DFT results

Compound & Space group & Method & Formation energy [eV/atom] \\
\hline
Cs2TeBr5Cl & I4mm & DFT-PBEsol & -1.28 \\